First-principles data

Formula  Space group  Method  Result  measured
h-lutetium manganite  P6<sub>3</sub>cm, hexagonal  HSEsol  net moment 0.27 μB/atom  -
hexagonal niobium disilicide  -  r²SCANh  energy of formation -0.58 eV/atom  formation enthalpy = -32.1 kcal/mol, or -0.464 eV/atom (298 K)